DFT results

Crystal & Case & Functional & Remark & Result \\
\hline
β-Si3N4(0001) surface with OH and NH densities of 6.0 and 6.0 nm⁻², respectively & Hf(NO3)4 adsorbed, slab cell with a surface area of 1.50 nm² & transition-state theory on optB88-vdW//r²SCAN+rVV10 & not checked against measurements; includes a surface proton's move; the slab has a lower form & Arrhenius activation energy for molecular desorption (250 °C) 1.75 eV; base-10 logarithm of the rate constant for desorption of the intact molecule in s⁻¹ at 150 °C -1.7; base-10 logarithm of the rate constant for desorption of the intact molecule in s⁻¹ at 250 °C 2.3; base-10 logarithm of the rate constant for desorption of the intact molecule in s⁻¹ at 350 °C 5.0; base-10 logarithm of the rate constant for desorption of the intact molecule in s⁻¹ at 450 °C 6.9 \\
bare Ru(0001) & C atom (bonded to 2 H, C and Al, and to Ru of the surface; one of 2 alike) of intact adsorbed AlEt3, coverage 0.99 per nm² & r²SCAN ΔSCF on r²SCAN+rVV10 geometries & not checked against measurements; partly dissociated, with a bond stretched by over 18% & core-level C 1s binding-energy shift (relative to C bonded to 2 H, C and Al in gaseous AlEt3, after adding the adsorbate-free surface's work function) -0.32 eV; initial-state part of the C 1s shift (relative to C bonded to 2 H, C and Al in gaseous AlEt3, after adding the adsorbate-free surface's work function) 2.52 eV; final-state (screening) part of the C 1s shift (relative to C bonded to 2 H, C and Al in gaseous AlEt3, after adding the adsorbate-free surface's work function) -2.84 eV \\
pristine W(110) & HfCl4 adsorbed on a full inhibitor layer of acetic acid (bound by AcOH → C2H3O2* + ½ H2; 7.4 per nm²), less one molecule per cell,, lateral cell area 1.48 nm², under 10 Pa of gas & transition-state theory on optB88-vdW//r²SCAN+rVV10 & not checked against measurements; a better pose may have been missed; with estimated vibrations & lg θeq for molecular adsorption at 250 °C, with no reactions considered -8.9 \\
GeO2 (amorphous) & reaction Ge-O + H2 → Ge-H + H-O of one molecule with one Ge-O bond, single 1.77 Å bond picked for low TS energy, attacked Ge 4-fold coordinated by O, leaving O 2-fold coordinated by Ge, bond angle at that O 116° & PBE0-D3(BJ) on r²SCAN+rVV10 geometries & a learned potential made the glass; reducing the cations instead may be far more favourable & computed Γ-point band gap of the cell at the transition state 5.70 eV; computed Γ-point band gap of the product supercell 5.79 eV \\
the gas-phase dissociative ionization e⁻ + CuF(NH2) → CuF + NH2⁺ + 2 e⁻ & - & PBE0-D3(BJ)//ωB97X-D3(BJ) & not checked against measurements; the double hybrid and the other functionals disagree & 0 K thermochemical threshold energy 13.83 eV \\
In-Ga-O in the amorphous phase (In:Ga at. ratio 2:1) & Ga atom (bonded to 4 O at 1.81 to 1.88 Å) (the lower in coupling of 2 such), defect-free, melt-quenched sample 2 & HSE06 on r²SCAN geometries & such values missed their lab check; a learned potential made the glass & nuclear quadrupole coupling constant C_Q of ⁷¹Ga 14.4 MHz \\
amorphous In-Ga-Zn-O (In:Ga:Zn = 3:2:1) & In atom (bonded to 6 O; 2.74 Å from the defect) at interstitial H (charge -1; as a hydroxyl; nearest metals In at 2.6 Å, In at 2.7 Å, In at 2.9 Å, In at 2.9 Å and Ga at 3.2 Å) & HSE06 on r²SCAN geometries & such values missed their lab check, which had only other elements; a learned potential made the glass; it may ionize in a larger cell; metals trap two of the electrons, and in HSE06 such forms are almost never as stable as charge +1; the sign means little, as η is near 1 & ¹¹⁵In NMR quadrupolar coupling parameter C_Q 87 MHz \\
wet-etch step in which HF2⁻(aq) breaks the Si-Si bond of Si(GeH3)2(OH)-SiH3 (cluster model of SiGe) & 3 added explicit waters, c(etchant) = 1 mol/L, along the associative path & ωB97M-V/SMD//B3LYP-D4 & this method missed its lab check & ΔE‡_elec(gas) contribution to ΔG‡ (25 °C) -86.6 kJ mol⁻¹; continuum solvation contribution to the Gibbs energy of activation at 25 °C 95.2 kJ mol⁻¹; contribution of the zero-point energy change to the free energy of activation at 25 °C 8.3 kJ mol⁻¹; thermal enthalpy component of the free energy barrier at 25 °C -1.9 kJ mol⁻¹; entropic contribution (−TΔS‡) to the Gibbs free energy of activation at 25 °C 59.6 kJ mol⁻¹ \\
gas-phase dissociative ionization e⁻ + HfCl2(OiPr) → HfCl2⁺ + OiPr + 2 e⁻ & - & PBE0-D3(BJ)//ωB97X-D3(BJ) & not checked against measurements & 0 K thermochemical threshold energy 12.69 eV \\
reaction Ti(CH3)2Cp2* + H* → Ti(CH3)Cp2* + CH4* on Al-terminated Al3Ti(110) & - & harmonic transition-state theory on optB88-vdW//rev-vdW-DF2 & the same calculation in rev-vdW-DF2 missed its lab check on barriers & base-10 logarithm of the per-site forward rate constant in s⁻¹ at 200 °C and unit coverages -0.6; base-10 logarithm of the per-site forward rate constant in s⁻¹ at 300 °C and unit coverages 1.9; base-10 logarithm of the per-site forward rate constant in s⁻¹ at 400 °C and unit coverages 3.7; log10(k_rev/s⁻¹) at 300 °C, per site at unit coverages -6.8 \\
one F atom replacing one O atom in amorphous In-Ga-Zn oxide (In:Ga:Zn atomic ratio 5:1:6) & on the oxygen site formerly bound to indium at 2.03 and 2.09 Å and to zinc at 2.05 and 2.44 Å, Fermi energy at the conduction band edge, with respect to ½F2 and ½O2 & DD-PBE0 & a learned potential made the glass; not checked against measurements; one site in one model & formation energy at charge +1 -1.16 eV; formation energy at charge -1 0.17 eV \\
dried a-SiO2 slab with a free OH coverage of 1.4 nm⁻² and strained Si exposed at the surface & N atom (in C4H13N2Si; bonded to 2 C and Si; one of 2 alike) of reacted SiH(NMe2)3 (split into C4H13N2Si (on O) and C2H6N (on Si)), coverage 0.69 × 10¹⁴ cm⁻² & HSE06 ΔSCF on r²SCAN+rVV10 geometries & not checked against measurements; one small patch, and a learned potential made the glass; the surface is metastable, as it has a lower form; other products may be lower & N 1s core-electron binding energy shift (ΔCEBE) from N attached to 2 C and one Si in gaseous (Me2N)3SiH 0.40 eV \\
rs-GaN with 16.7 cation% Zn and 16.7 cation% Zr & zero pressure, one Ga32Zn8Zr8N48 SQS & DFT-LDA & the same calculation in r2SCAN+rVV10 missed its lab check & relative energy (wurtzite phase = 0) 504.5 meV per formula unit \\
monoclinic HfO2 & H_i–N_i center, spin magnetic moments of 1 and 0 μB in charge states +1 and 0, respectively, metastable in charge state +1 & r2SCAN meta-GGA & one charge is never the lowest (negative U); such energies were too low in their lab check & vertical emission energy for recombination of a conduction band electron with the defect in charge state +1 2.32 eV \\
the gas-phase dissociation CF2I → CFI + F & - & PBE0-D3(BJ)//ωB97X-D3(BJ) & not checked against measurements & BDE(0 K) 4.31 eV \\
reaction Ni(CO)4* → Ni(CO)3* + CO* on Al/Ni-terminated NiAl(110) precovered with 4.3 CO per nm² & lateral cell area: 0.94 nm² & harmonic transition-state theory on RPBE//rev-vdW-DF2 & an adsorbed state may be short-lived; it may split as it lands; may be too fast, as any rise to the separated fragments isn't counted; the reactant is unbound in this method, so this means little & log10(kf/s⁻¹) at 200 °C 12.0; log10(kf/s⁻¹) at 300 °C 12.1; log10(kf/s⁻¹) at 400 °C 12.3 \\